Calculated properties

SevenNet-0 (machine-learned potential) predicts that AgS₄Zn₂ (Fd-3m) has a formation energy per atom of -0.11 eV/atom. rev-vdW-DF2 predicts that Hf₃Se₇TeV (P3m1) has a formation energy per atom of -1.12 eV/atom.